Calculations on AlMoNb₂ (P4₂/mmc) (in the V₂MoAl lattice) with PBEsol yield a mean NN distance of 2.453 Å and an average distance from the Nb site to its 14 nearest neighbors of 2.803 Å.
With r2SCAN, we obtain for WV (Amm2) (in the TiW lattice) a mean NN distance of 2.743 Å and an average distance from the V site to its 14 nearest neighbors of 2.934 Å.
With r2SCAN, we obtain for ZnAgAsO₄ (I4̄) (+1.5% (001) biaxial strain, out-of-plane dimension fixed) a mean NN distance of 1.838 Å.
With r2SCAN, we obtain for GaPd₂La (R3̄m) (in the LaPd₂Sn lattice) a mean NN distance of 2.791 Å and an average distance from the Ga site to its 6 nearest neighbors of 2.738 Å.
With r2SCAN, we obtain for BaPbCdO2Cl2 (Cm) (on the lattice of SrPbCdO2Cl2) a mean NN distance of 2.377 Å.
Calculations on BiCoSe (Pmn2₁) (in the CoBiTe lattice) with r2SCAN yield a mean NN distance of 2.558 Å and an average distance from the Se site to its 3 nearest neighbors of 2.541 Å.
With r2SCAN+D3(BJ), we obtain for InS (P6̄m2) (in the InSe lattice) a mean NN distance of 2.565 Å and an average distance from the S site to its 3 nearest neighbors of 2.565 Å.
Calculations on ordered Sc₃Al₀.₅Ga₀.₅Si₂ (C2/m) (+1.6% (001) biaxial strain, out-of-plane dimension fixed) with r2SCAN yield a mean NN distance of 2.765 Å, a min. Al–1NN distance of 2.725 Å and a longest Al bond length in the first coordination shell of 2.844 Å.
With r2SCAN, we obtain for RhTa₂ (I4/mcm) (in the Ta₂Co lattice) a mean NN distance of 2.570 Å and an average distance from the Rh site to its 10 nearest neighbors of 2.587 Å.
Calculations on Zn₂MgSeTe₂ (P3m1) (in the CdZn₂SeTe₂ lattice) with r2SCAN yield a mean NN distance of 2.592 Å and an average distance from the Mg site to its 4 nearest neighbors of 2.751 Å.
Calculations on PbSrNa₂Cl₆ (R3) (sheared by +3.38% between the [112̄0] and [11̄00] axes) with r2SCAN yield a mean NN distance of 2.783 Å, a min. Sr–1NN distance of 2.884 Å and a longest Sr bond length in the first coordination shell of 2.936 Å.
With r2SCAN, we obtain for AuNbTa (P4/nmm) (in the TaNbPd lattice) a mean NN distance of 2.782 Å and an average distance from the Au site to its 14 nearest neighbors of 2.978 Å.